When gaseous Ru(OH)ClF4 is calculated with ωB97X-D3(BJ) (remark: spin-contaminated), the molecular dipole moment is 3.08 D.

When an isolated pair of neutral Ag and La atoms (lowest electronic state found, positive if the La end is positive) is calculated with scalar-relativistic r²SCAN, the dipole moment at R = 0.35 Å is 5.57 D, the dipole moment at R = 0.4 Å is 4.55 D, the dipole moment at R = 0.45 Å is 2.30 D, the dipole moment at R = 0.5 Å is 1.81 D, the dipole moment at R = 0.6 Å is -0.51 D and the dipole moment at R = 0.7 Å is 3.35 D.

When gaseous In3(C2H6Sb)3(Me)6 (C2H6Sb has SMILES [CH3][Sb-][CH3]) (from the crystal with space group P21/c, 4 formula units per primitive cell) is calculated with rev-vdW-DF2, the molecular dipole moment is 0.40 D, the lowest harmonic frequency is 7 cm⁻¹, the d_avg(In–C) is 2.191 Å and the d_avg(In–Sb) is 2.906 Å.

When the B + Cl system (two neutral atoms in free space) (for the lowest state found, signed by the polarity of the chlorine end) is calculated with scalar-relativistic r²SCAN, the dipole moment at R = 1.3 Å is 4.13 D and the dipole moment at R = 1.4 Å is 3.67 D.

We ran ωB97M-V without VV10//ωB97X-D3(BJ) on gaseous YI2 (name: yttrium diiodide) and found that its molecular dipole moment is 2.43 D.

We ran scalar-relativistic r²SCAN on the Zn + Ge system (two neutral atoms in free space) (for the lowest state found, signed by the polarity of the germanium end) and found that its dipole moment at R = 2 Å is -1.64 D and its dipole moment at R = 2.2 Å is -1.79 D.

When gaseous SnCl2(NMe2) (name: dichloro(dimethylamido)tin) is calculated with ωB97M-V without VV10//ωB97X-D3(BJ), the molecular dipole moment is 6.30 D.

When gaseous RuH(C2H5)CpI(CO) is calculated with ωB97X-D3(BJ) (remark: a species has a lower, rearranged form), the molecular dipole moment is 5.73 D.

When gaseous CdMe2 (name: dimethylcadmium) is calculated with ωB97M-V without VV10//ωB97X-D3(BJ), the molecular dipole moment is 0.00 D.

We ran ωB97X-D3(BJ) on gaseous Al((CH3)3CNH)Cl2 and found that its molecular dipole moment is 2.88 D.

We ran ωB97M-V without VV10//ωB97X-D3(BJ) on gaseous WO2(NMe2)2 (name: bis(dimethylamido)dioxotungsten) and found that its molecular dipole moment is 4.98 D.

When gaseous ScHCl2 is calculated with PBE0-D3(BJ), the μ is 0.28 D, the highest occupied molecular orbital (HOMO) energy is -8.31 eV, the calculated energy difference between the LUMO and the HOMO is 5.36 eV, the E_ZPVE is 19.1 kJ mol⁻¹, the S°(298 K) is 310 J/(mol K) and the harmonic vibrational frequency of the most intense IR band is 1628 cm⁻¹.

When gaseous Co(SiH3)Cp is calculated with ωB97X-D3(BJ), the molecular dipole moment is 3.25 D.

We ran ωB97M-V without VV10//ωB97X-D3(BJ) on gaseous SnF3Cl (name: chlorotrifluorotin) and found that its molecular dipole moment is 1.56 D.

We ran scalar-relativistic r²SCAN on the O + Hg system (two neutral atoms in free space) (for the lowest state found, signed by the polarity of the mercury end) and found that its dipole moment at R = 0.5 Å is -1.73 D, its dipole moment at R = 0.6 Å is -1.43 D, its dipole moment at R = 0.7 Å is -1.85 D, its dipole moment at R = 0.8 Å is -2.11 D, its dipole moment at R = 0.9 Å is -1.90 D and its dipole moment at R = 1 Å is -1.23 D.

We ran scalar-relativistic r²SCAN on the K + As system (two neutral atoms in free space) (for the lowest state found, signed by the polarity of the arsenic end) and found that its dipole moment at R = 0.5 Å is -0.96 D, its dipole moment at R = 0.6 Å is -1.72 D, its dipole moment at R = 0.7 Å is -1.86 D, its dipole moment at R = 0.8 Å is -3.36 D, its dipole moment at R = 0.9 Å is -4.35 D and its dipole moment at R = 1 Å is -4.53 D.

When gaseous ZrCl3(NCO) is calculated with PBE0-D3(BJ), the μ is 0.19 D, the highest occupied molecular orbital (HOMO) energy is -9.39 eV, the calculated energy difference between the LUMO and the HOMO is 6.72 eV, the E_ZPVE is 44.7 kJ mol⁻¹, the S°(298 K) is 410 J/(mol K) and the harmonic vibrational frequency of the most intense IR band is 2347 cm⁻¹.

When gaseous pyrrolidine is calculated with ωB97M-V without VV10//ωB97X-D3(BJ), the molecular dipole moment is 1.33 D and the mean static electronic polarisability is 8.48 Å^3.

When the Na + Ti system (two neutral atoms in free space) (for the lowest state found, signed by the polarity of the titanium end) is calculated with scalar-relativistic r²SCAN, the dipole moment at R = 1.5 Å is -0.45 D, the dipole moment at R = 1.6 Å is -0.57 D, the dipole moment at R = 1.8 Å is -0.88 D, the dipole moment at R = 2 Å is -1.13 D, the dipole moment at R = 2.2 Å is -1.26 D and the dipole moment at R = 2.4 Å is -1.24 D.

When gaseous SiCl3(NMe2) is calculated with PBE0-D3(BJ), the μ is 2.54 D, the highest occupied molecular orbital (HOMO) energy is -7.22 eV, the calculated energy difference between the LUMO and the HOMO is 6.89 eV, the E_ZPVE is 233.0 kJ mol⁻¹, the S°(298 K) is 413 J/(mol K) and the harmonic vibrational frequency of the most intense IR band is 584 cm⁻¹.

We ran ωB97M-V without VV10//ωB97X-D3(BJ) on gaseous AlS (name: aluminium monosulfide) and found that its molecular dipole moment is 4.11 D.

When gaseous RuH(SiHCl2)(C2H5)Cp(CO) is calculated with ωB97X-D3(BJ), the molecular dipole moment is 4.58 D.

When gaseous TiCp2(OtBu)2 is calculated with PBE0-D3(BJ), the μ is 1.00 D, the highest occupied molecular orbital (HOMO) energy is -5.77 eV, the calculated energy difference between the LUMO and the HOMO is 4.75 eV, the E_ZPVE is 1105.3 kJ mol⁻¹, the S°(298 K) is 659 J/(mol K) and the harmonic vibrational frequency of the most intense IR band is 1236 cm⁻¹.

We ran scalar-relativistic r²SCAN on the Na + V system (two neutral atoms in free space) (for the lowest state found, signed by the polarity of the vanadium end) and found that its dipole moment at R = 0.15 Å is -0.90 D, its dipole moment at R = 0.2 Å is -1.76 D, its dipole moment at R = 0.25 Å is 4.07 D, its dipole moment at R = 0.3 Å is 4.71 D, its dipole moment at R = 0.35 Å is 4.60 D and its dipole moment at R = 0.4 Å is 2.47 D.